DFT results

crystal; symmetry; system; theory; remark; energy of substitution [eV]
HfTi5N4; P-1; C at the N position (CN) (next to 1 Hf and 5 Ti), 1 in 12; r2SCAN; -; 1.62
La3IrPt2; C2/m; Ag substituting for Pt (site 2 of 2), 1 in 12; mBEEF; doubtful: it includes the strain energy of another functional's geometry; 2.13
AgZn3InS5; P1; Sb at the S position (SbS) (site 2 of 10), 1 in 20; PBEsol; -; 2.75
BaNi2Al9; P6/mmm; Ag at the Ni position (AgNi), 1 in 4; MACE-MPA-0 (machine-learned potential); -; 2.46